Computed values

Calculations on a H–H defect pair (H(i)–H(i)) in baddeleyite-type HfO2 (total magnetic moment 1 μB for q = +1 and 0 μB for q = 0, metastable configuration at q = 0) with HSE06 (remark: one charge is never the lowest (negative U); a lower electronic state was found; the host also self-traps holes; such values missed their lab check) yield an emission width at 0 K (hole capture at charge 0) of 0.48 eV.